- non-crystalline InGaZnO<sub>4</sub>, Ga atom (bonded to 4 O at 1.80 to 1.90 Å), pristine structure from quench run 8: r²SCAN with semicore states (remark: such values missed their lab check; a learned potential made the glass) ⁷¹Ga quadrupole coupling constant (C_Q) 24.5 MHz
- non-crystalline Ga<sub>2</sub>O<sub>3</sub>, Ga atom (bonded to 5 O; 3.78 Å from the defect) at an O vacancy holding two H (charge +2; as one H on metal and a hydroxyl; the missing O was bonded to 3 Ga; nearest metals Ga at 1.8 Å, Ga at 1.9 Å, Ga at 2.2 Å, Ga at 2.8 Å and Ga at 2.9 Å): LAK on r²SCAN geometries (remark: such values missed their lab check; a learned potential made the glass) ⁷¹Ga quadrupole coupling constant (C_Q) -18.6 MHz
- amorphous Ga-Zn-O with Ga:Zn = 5:1, Ga atom (bonded to 4 O; 3.75 Å from the defect) at an O vacancy (charge 0; the missing O was bonded to 3 Ga; nearest metals Ga at 1.5 Å, Ga at 1.6 Å, Ga at 2.2 Å, Ga at 3.4 Å and Ga at 3.7 Å): LAK on r²SCAN geometries (remark: such values missed their lab check; a learned potential made the glass) ⁷¹Ga quadrupole coupling constant (C_Q) 26.8 MHz
- amorphous In-Ga-O with In:Ga = 1:5, Ga atom (bonded to 5 O; 3.88 Å from the defect) at an O vacancy (charge +2; the missing O was bonded to 3 Ga; nearest metals Ga at 2.0 Å, Ga at 2.1 Å, Ga at 2.5 Å, In at 3.0 Å and Ga at 3.3 Å): HSE06 on r²SCAN geometries (remark: such values missed their lab check; a learned potential made the glass) ⁷¹Ga quadrupole coupling constant (C_Q) -15.2 MHz